First-principles data

compound & space group & theory & volume [Å³/atom] \\
\hline
In6PAs5 & R3 & DFT (PBEsol) & 28 \\
NbNi & P4/mmm & DFT (PBEsol) & 14 \\
GaKPo$_{2}$ & I4/mcm & DFT (r2SCAN) & 35 \\
Au$_{2}$Ag$_{2}$Pd$_{4}$Pt & Immm & DFT (PBEsol) & 16 \\